Computed values

Ru (Fm-3m); LDA; bulk elastic modulus: 362 GPa; vs experiment: Ru (P63/mmc): bulk modulus = 320.8 GPa (300 K)
CsCdIBr$_2$ (P4/mmm); PBE; bulk elastic modulus: 22 GPa
zinc-blende GaN; GFN1-xTB (tight binding); bulk elastic modulus: 97 GPa; vs experiment: GaN (P63mc): bulk modulus = 180 GPa
TaNbC2 (P-6m2); PET-OMat-S (machine-learned potential); bulk elastic modulus: 270 GPa
MgPbO$_2$ (P4mm); r2SCAN+rVV10; bulk elastic modulus: 34 GPa
CaZrNi$_{10}$ (P6/mmm); PET-OMat-S (machine-learned potential); bulk elastic modulus: 154 GPa
ilmenite-type ZnGeO$_3$ (R$\bar{3}$); PET-OMat-S (machine-learned potential); bulk elastic modulus: 162 GPa
ZrMoN$_2$ (R$\bar{3}$m); MACE-MPA-0 (machine-learned potential); bulk elastic modulus: 225 GPa
InPbS$_2$ (P4/mmm); MACE-MPA-0 (machine-learned potential); bulk elastic modulus: 54 GPa
As4P3Cl3 (Pc); PET-OMAD-S+D3(BJ) (machine-learned potential); bulk elastic modulus: 8 GPa
zinc-blende CdTe (F-43m); PBE; bulk elastic modulus: 35 GPa; vs experiment: bulk modulus = 42 GPa (zincblende)
Na$_2$MnN$_2$ (P$\bar{3}$m1); SevenNet-l3i5 (machine-learned potential); bulk elastic modulus: 59 GPa
CoVN$_2$ (R$\bar{3}$m); MACE-MPA-0 (machine-learned potential); bulk elastic modulus: 195 GPa
PtCdS$_2$ (P4/mmm); PBE; bulk elastic modulus: 101 GPa
Co$_2$NCl (P3m1); MACE-MPA-0 (machine-learned potential) (remark: doubtful: it relaxed to a cell whose proportions differ from the given one's by over 8%); bulk elastic modulus: 60 GPa
HfZrTi$_2$Se$_8$ (Pm); MACE-MPA-0 (machine-learned potential); bulk elastic modulus: 57 GPa